Zr3Co8Ga (R3m) by DFT (r2SCAN) -> volume 13.5 Å³/atom
KRbGeS3 (No. 12) by r²SCAN+rVV10 -> volume 28.6 Å³/atom
Fe11Ge5 (No. 123) by DFT (r2SCAN) -> volume 12.6 Å³/atom
InPt4Pd3 (No. 12) by DFT (r2SCAN) -> volume 15.6 Å³/atom
L21 InZrPd2 by DFT (r2SCAN) -> volume 17.8 Å³/atom
La2Fe (Pnma) by DFT (r2SCAN) -> volume 28.2 Å³/atom
AlTa4Si (No. 97) by DFT (r2SCAN) -> volume 16.5 Å³/atom
InHf4Sc (No. 65) by DFT (r2SCAN) -> volume 22.5 Å³/atom
CuNa2Cl4 (No. 12) by DFT (r2SCAN) -> volume 23.8 Å³/atom
Pd4Co2As3 (No. 38) by DFT (r2SCAN) -> volume 14.1 Å³/atom
RhCoMg4La2 (No. 38) by DFT (r2SCAN) -> volume 23.1 Å³/atom
Ba3O2Br2 (No. 12) by r²SCAN+rVV10 -> volume 29.6 Å³/atom